DFT results

We ran optB88-vdW//rev-vdW-DF2 on the reaction Ru(CH2CHCH2)2(cod)* → Ru(CH2CHCH2)(CH2CCH2)(cod)* + H* on Ru(0001) precovered with 1.9 CH2CHCH2 per nm² (1.59 nm² cell, cod: 1,5-cyclooctadiene) (remark: the same calculation in rev-vdW-DF2 missed its lab check on clean surfaces' barriers; any barrier to entering the layer is left out) and found that its transition-state level on the energy profile, with the gas-phase reactant as zero is -0.53 eV.
When the reaction Mo((CH3)3CN)2Cl2* → Mo(CH3C(CH2)(CH3)N)((CH3)3CN)Cl2* + H* on Mo(110) precovered with 11.4 Si per nm² (1.75 nm² cell) is calculated with rev-vdW-DF2 (remark: this method missed its lab check on clean surfaces' barriers; the surface itself rearranges), the transition-state level on the energy profile, with the gas-phase reactant as zero is -0.76 eV.
We ran RPBE//rev-vdW-DF2 on the elementary step H2O* → OH* + H* on CH2CHCH2-covered Ir(211) with 1.8 preadsorbed CH2CHCH2 per nm² (1.09 nm² cell) (remark: any barrier to entering the layer is left out) and found that its transition-state level on the energy profile, with the gas-phase reactant as zero is 0.40 eV.
When the reaction Rh(MeCp)(chd)* → Rh(MeCp)* + chd* on Rh(211) precovered with 1.7 (MeCp) per nm² (1.78 nm² cell, chd: 1,3-cyclohexadiene) is calculated with optB88-vdW//rev-vdW-DF2 (remark: the same calculation in rev-vdW-DF2 missed its lab check on clean surfaces' barriers; the layer has a lower arrangement that the search missed; DFT didn't follow the whole path), the transition-state level on the energy profile, with the gas-phase reactant as zero is -1.22 eV.